DFT results

PBEsol on rescaled r2SCAN geometries gives interstitial I in Cu in Fm-3m (I takes a site of Cu and pushes that atom out, under 1 bar each of HI and H2, if no compound forms) (remark: not checked against measurements; the small cell strains the interstitial, raising its energy) a log10 of the equilibrium concentration of dissolved I in atoms per host atom at 100 °C of -85.3, a log10 of the equilibrium concentration of dissolved I in atoms per host atom at 400 °C of -49.0 and a log10 of the equilibrium concentration of dissolved I in atoms per host atom at 800 °C of -32.1. r2SCAN+rVV10 on rescaled r2SCAN geometries predicts that iodine at an interstitial site in intermetallic CuAl2 in I4/mcm (under 1 bar each of HI and H2, if no compound forms) (remark: not checked against measurements; the small cell strains the interstitial, raising its energy) has a log10 of the equilibrium concentration of dissolved I in atoms per host atom at 100 °C of -66.2, a log10 of the equilibrium concentration of dissolved I in atoms per host atom at 400 °C of -38.8 and a log10 of the equilibrium concentration of dissolved I in atoms per host atom at 800 °C of -26.0. r²SCAN gives iodine at an interstitial site in titanium nitride (TiN) in Fm-3m (I takes a site of N and pushes that atom out, under 1 bar each of HI and H2, if no compound forms) (remark: not checked against measurements; the small cell strains the interstitial, raising its energy) a log10 of the equilibrium concentration of dissolved I in atoms per host atom at 100 °C of -209.4, a log10 of the equilibrium concentration of dissolved I in atoms per host atom at 400 °C of -118.4 and a log10 of the equilibrium concentration of dissolved I in atoms per host atom at 800 °C of -76.1. r²SCAN predicts that the bound vacancy–iodine pair in Rh in Fm-3m (vacancies in equilibrium, under 1 bar each of HI and H2, if no compound forms) (remark: not checked against measurements) has a log10 of the equilibrium concentration of dissolved I in atoms per host atom at 100 °C of -39.7, a log10 of the equilibrium concentration of dissolved I in atoms per host atom at 400 °C of -24.3 and a log10 of the equilibrium concentration of dissolved I in atoms per host atom at 800 °C of -17.0. r²SCAN gives iodine at an interstitial site in Ir in Fm-3m (under 1 bar of I2, if no compound forms) (remark: not checked against measurements; the small cell strains the interstitial, raising its energy) a log10 of the equilibrium concentration of dissolved I in atoms per host atom at 100 °C of -178.0, a log10 of the equilibrium concentration of dissolved I in atoms per host atom at 400 °C of -101.2 and a log10 of the equilibrium concentration of dissolved I in atoms per host atom at 800 °C of -65.5. RPBE on rescaled r2SCAN geometries gives iodine at an interstitial site in intermetallic Al3Sc in Pm-3m (I takes a site of Al and pushes that atom out, under 1 bar of I2, if no compound forms) (remark: not checked against measurements; the small cell strains the interstitial, raising its energy) a log10 of the equilibrium concentration of dissolved I in atoms per host atom at 100 °C of -77.8, a log10 of the equilibrium concentration of dissolved I in atoms per host atom at 400 °C of -45.0 and a log10 of the equilibrium concentration of dissolved I in atoms per host atom at 800 °C of -29.8.